r2SCAN gives an O atom (bonded to 3 Ga; 1.51 Å from the defect) at an O vacancy (charge +2; the missing O was bonded to 3 Ga; nearest metals Ga at 1.9 Å, Ga at 2.0 Å, Ga at 2.1 Å, Ga at 2.7 Å and Ga at 2.9 Å) in non-crystalline Ga2O3 (remark: not checked against measurements; a learned potential made the glass; without the cell's charged background, about 0.2 eV higher per unit of positive charge; with the core hole its sign may differ) an initial-state O 1s binding-energy shift (relative to its element's mean in the defect-free film) of 0.57 eV and an initial-state O 1s binding-energy shift (relative to the same atom without the defect) of 0.33 eV.

r2SCAN gives an O atom (bonded to 2 In and 1 Ga; 2.67 Å from the defect) at interstitial H (charge -1; as a hydroxyl; nearest metals In at 2.4 Å, Ga at 2.5 Å, In at 2.5 Å, In at 2.7 Å and Ga at 3.0 Å) in amorphous ternary oxide containing indium and gallium in a mole ratio of 1 to 1 (remark: not checked against measurements; a learned potential made the glass; metals trap two of the electrons, and in HSE06 such forms are almost never as stable as charge +1; includes a lasting rearrangement of the glass; without the cell's charged background, about 0.2 eV higher per unit of positive charge; with the core hole its sign may differ) an initial-state O 1s binding-energy shift (relative to its element's mean in the defect-free film) of -0.63 eV and an initial-state O 1s binding-energy shift (relative to the same atom without the defect) of -0.26 eV.